Computed values

Compound, System, Theory, "d(H-As) of the new bond, product [angstrom]", "d(N-Ga) of the new bond, product [angstrom]"
bare GaAs(110), "reaction NH3 → NH2* + H* (dissociative adsorption), 1.35 nm² cell", r2SCAN+rVV10, 1.54, 1.82